Simulation summary

Task: estimate the MACE-MPA-0 (machine-learned potential) result for GaAlTeSSe [P1].
Answer: Hill shear modulus 19.12 GPa, isotropic Young's modulus in the Voigt–Reuss–Hill (VRH) scheme 47.95 GPa, highest phonon frequency at q = 0 for the cell used in the calculation 441.2 cm⁻¹, mixing enthalpy with respect to Cm GaAlS₂Se and Cm GaAlTe₂Se 16.20 meV atom⁻¹, Hill-averaged Poisson ratio 0.254 and longitudinal acoustic velocity (polycrystalline average) 3.757 km/s

Task: estimate the DFT (PBEsol) result for Ca2MgNBi [P4/mmm].
Answer: Hill shear modulus 51.39 GPa, isotropic Young's modulus in the Voigt–Reuss–Hill (VRH) scheme 121.6 GPa, second-order elastic constant C11 128.5 GPa, second-order elastic constant C12 17.48 GPa, second-order elastic constant C13 40.77 GPa and second-order elastic constant C33 122.2 GPa

Task: estimate the GAM result for the sodium potassium sulfide NaK₃S₂ [No. 115].
Answer: Hill shear modulus 4.72 GPa, isotropic Young's modulus in the Voigt–Reuss–Hill (VRH) scheme 13.11 GPa, second-order elastic constant C11 30.16 GPa, second-order elastic constant C12 17.98 GPa and second-order elastic constant C13 10.53 GPa

Task: estimate the PET-OMAD-S (machine-learned potential) result for the potassium telluride K₂Te₅ [No. 12].
Answer: Hill shear modulus 8.88 GPa, isotropic Young's modulus in the Voigt–Reuss–Hill (VRH) scheme 23.13 GPa, Hill-averaged Poisson ratio 0.302, longitudinal acoustic velocity (polycrystalline average) 2.567 km/s, aggregate shear-wave velocity V_S 1.366 km/s and Θ_D (elastic) 138.0 K